alpha-cristobalite germanium(IV) oxide (P4₁2₁2); HSE; calculated Eg 5.6 eV; vs experimental value: GeO2 (amorphous): optical gap 5.6 eV (absorption edge, fused glass)
BiSbSe₃ (P2₁/m); AM05; calculated Eg 0.5 eV
Ba2PbAsBi (Cmc21), on the lattice of Ba2HgAsBi; r²SCAN (remark: doubtful: the gap is so narrow that the bands may be crossed or inverted); calculated Eg 0.1 eV
NiGeS₂ (P4/nmm); HSE; calculated Eg 0.0 eV
RbLi3S2 (C2/m); HSE; calculated Eg 4.2 eV
As₄SnS₈ (F-43m), under 4.5 GPa pressure; HSE; calculated Eg 1.5 eV
scandium disilicide (Fm-3m); HSE; calculated Eg 0.0 eV
CBrN (R3m); LDA; calculated Eg 4.8 eV
Co₂AlSi (Fm-3m), NSP calculation; HSEsol; calculated Eg 0.0 eV
MoZrCN (P4mm); HSE; calculated Eg 0.0 eV
ZrTa₃Si₃Ge (Pm); HSE; calculated Eg 0.0 eV
BiGaAs₂ (R3m), keeping the BiSbAs₂ lattice; LDA; calculated Eg 0.0 eV
Ta₈Nb₃ (C2/m); r²SCAN; calculated Eg 0.0 eV
Yb₃InC (Pm-3m); r²SCAN (remark: 4f levels left out); calculated Eg 0.0 eV
β-cristobalite silicon(IV) oxide (I-42d), +1.2% (100) biaxial strain; GGA-PBEsol; calculated Eg 5.7 eV; vs experimental value: unstrained SiO2 (quartz, P3121): band gap 9.0 eV (approximate)
C₂H₆Mg (P2₁/c); DD-RSH-CAM; calculated Eg 6.5 eV
NaSb (P2₁/c); HSE06@PBE; calculated Eg 0.8 eV; vs experimental value: band gap 0.82 eV
Sr₅Te₄Se (C2/m); HSE; calculated Eg 2.5 eV
CuCo₇ (P-6m2); HISS; calculated Eg 0.0 eV
Cd2LaPt (Cmcm); optB88-vdW; calculated Eg 0.0 eV
orthorhombic silicon(IV) sulfide, uniaxial [001] strain of -1%; LC-ωPBE; calculated Eg 9.2 eV
WRuIr₂O₈ (Cmm2), uniaxial [100] strain of +1%; SCAN; calculated Eg 0.0 eV
BaPtIrSi₂ (I-4m2); HSE; calculated Eg 0.0 eV
RhNiAgTi₃ (Amm2); BEEF-vdW; calculated Eg 0.0 eV
GdPt3Ge (P4mm); HISS; calculated Eg 0.0 eV
RbHg₂AlTe₄ (I222); GGA-PBEsol; calculated Eg 1.0 eV
magnesium ditelluride (R-3m); WC; calculated Eg 0.0 eV
Lu₃PBi₂ (P-3m1), -2.25% biaxial strain parallel to (0001), zero out-of-plane strain; revTPSS; calculated Eg 0.0 eV
C₆H₁₈Si₂Po (C2/c); PBE0; calculated Eg 5.0 eV
Cr2PtB2 (Immm); r2SCAN+rVV10 (remark: not the ground state; doubtful); calculated Eg 0.0 eV
Ag₃AlGa₂S₆ (P31c); PBEsol+D3; calculated Eg 1.1 eV
Mg4SnSe5 (R-3m), +3.38% shear strain between [0001] and [11-20]; r2SCAN0; calculated Eg 2.2 eV